When Ni replacing Y in Y3Al5O12 garnet is calculated with DFT (r2SCAN) (remark: this charge state isn't settled), the Bader charge of the Ni atom (defect charge +4) is 1.56 e, the Bader charge of the Ni atom (defect charge +2) is 1.43 e, the Bader charge of the Ni atom (defect charge +1) is 1.42 e and the Bader charge of the Ni atom (defect charge 0) is 1.50 e.
We ran DFT (r2SCAN) on a Zn atom (bonded to 4 O; 3.50 Å from the defect) at interstitial H (charge +1; as a hydroxyl; nearest metals Zn at 2.3 Å, Zn at 2.5 Å, Zn at 2.5 Å, Zn at 2.6 Å and Zn at 2.7 Å) in a-Ga-Zn-O (cation ratio Ga:Zn = 1:5) (remark: not checked against measurements; a learned potential made the glass; without the cell's charged background, about 0.2 eV higher per unit of positive charge; with the core hole its sign may differ) and found that its initial-state Zn 1s binding-energy shift (relative to its element's mean in the defect-free film) is -0.29 eV and its initial-state Zn 1s binding-energy shift (relative to the same atom without the defect) is 0.07 eV.